Computed values

Within DFT-PBEsol, InAu5Sb2 (space group P2_1/m, #11) is found to have a mean density of states in a window of roughly ±0.4 eV centred on EF of 0.350 states/eV per atom.

Ni_{i}^× in NiSO4 (space group Cmcm, #63) (periodic cell with 36 atoms) was studied in r2SCAN+rVV10 (remark: not the ground state), where its total spin moment ms of the cell equals 12 μ_B and its largest local magnetic moment (spin contribution) equals 1.598 μ_B.

V_{La}^× in CaLaSe2 (space group P4/mmm, #123) (periodic cell with 32 atoms) was studied in DFT (LDA), where its mean density of states in a window of roughly ±0.4 eV centred on EF equals 0.243 states/eV per atom.

Within DFT (r2SCAN), Mg_{Cd}^× (site 1 of 5) in Mg2Cd5STe6 (space group Cm, #8) (28-atom cell, μi = μi(pure element)) is found to have a defect formation energy of -1.24 eV.

A two-dimensional (2D) nanosheet of C3N2H4I (space group C2/m, #12) (2 monolayers) was studied in r2SCAN+D4, where its electron affinity equals 2.91 eV.

Within hybrid DFT (HSE06), V_{Se}^× (site 3 of 3) in Cd4Se3Te (space group Pm, #6) (periodic cell with 32 atoms) is found to have a calculated largest energy gap near the Fermi level of 1.752 eV and a calculated E_LUMO − E_HOMO of 1.752 eV.

V_{Ge}^× (site 1 of 5) in SnGe5Se3Te3 (space group Cm, #8) (36-atom cell, μi = μi(pure element)) was studied in PET-OMAD-S (machine-learned potential), where its defect formation energy equals 0.27 eV.

A two-dimensional (2D) nanosheet of Zr3TaSe8 was studied in mBEEF, where its mean density of states in a window of roughly ±0.4 eV centred on EF equals 0.305 states/eV per atom.

The (101) surface of CuGaAl (space group P4/nmm) (9.9 Å film) was studied in hybrid DFT (HSE06) (remark: doubtful: it includes the strain energy of another functional's geometry), where its surface energy per unit area equals 1.22 J m⁻².

A neutral K vacancy in K2FeC4O4 (space group Fddd) (44-atom cell) was studied in hybrid DFT (HSE06), where its calculated largest energy gap near the Fermi level equals 2.572 eV, its calculated E_LUMO − E_HOMO equals 0.079 eV, its total spin moment ms of the cell equals 1 μ_B and its largest local magnetic moment (spin contribution) equals 0.676 μ_B.

Within DFT-PBEsol, Xe_{i}^× in LiCa2NSe (space group P4/mmm, #123) (40-atom cell, μi = μi(pure element)) is found to have a defect formation energy of 5.58 eV.

Within DFT (r2SCAN), KTlCl2 (space group P4/mmm) is found to have an a-axis lattice constant of 5.382 Å and a unit-cell parameter c of 3.803 Å.

a (110)-oriented ScAg8Zn2 surface (space group C2/m, #12) (11.9 Å thick) was studied in PET-OMAD-S (machine-learned potential), where its surface energy per unit area equals 1.38 J m⁻².

H_{i}^× in K2Na2SSe (space group P4mm, #99) (24-atom cell, μi = μi(pure element)) was studied in hybrid DFT (HSE06) (remark: doubtful: it includes the strain energy of another functional's geometry), where its defect formation energy equals 1.94 eV.

FrCsKNbO4 (space group I-4, #82) was studied in hybrid DFT (HSE06) (remark: doubtful), where its harmonic mean of the directional hole effective masses equals 2.941 m₀.

A slab model of the (100) surface of TaGeSb (approximately 7 Å thick, indexed in the unit cell of the ordered structure) was studied in DFT (LDA), where its mean density of states in a window of roughly ±0.2 eV centred on EF equals 0.794 states/eV per atom.

Within MACE-MPA-0 (machine-learned potential), HfZrMoZn (space group P4mm, #99) is found to have an atomic volume of 18.7 Å3/atom.

The (100) surface of KLiZnO2 (space group C2/m) (9.3 Å film) was studied in PBEsol+U, where its electron affinity equals 1.27 eV.

A two-dimensional (2D) nanosheet of TaWS3Se (space group Pm, #6) (2 monolayers) was studied in r2SCAN+D3(BJ) (remark: doubtful), where its workfunction equals 5.69 eV.

Within DFT (r2SCAN), Pt_{Cr} (site 2 of 3) in Cr2Se3 (space group P-31c, #163) (1 out of 16) is found to have an a-axis lattice constant of 6.346 Å, a unit-cell parameter c of 11.77 Å, an average distance from the dopant site to its 6 nearest neighbors of 2.562 Å and a volumetric strain based on volume per atom of 0.174 %.

MgScPd5Pt (space group I2_12_12_1, #24) was studied in HSEsol, where its calculated band-gap energy equals 0.00 eV.

Within DFT (r2SCAN), Fe6Si (space group R-3m, #166) is found to have a total spin moment ms of the cell of 59.4 μ_B and a largest local magnetic moment (spin contribution) of 2.703 μ_B.

Within DFT-PBEsol, Ba substituting for Mg (6-fold site) in Mg3Nb6O11 (space group P-3m1) (1 in 6) is found to have a ΔE_sub of 2.45 eV.

As_{Mn} in L21 Co2MnGa (12.5% As doping) was studied in PBEsol+DMFT, where its largest paramagnetic-state d-shell local moment at long times equals 3.336 μ_B and its largest instantaneous d-shell magnetic moment equals 3.536 μ_B.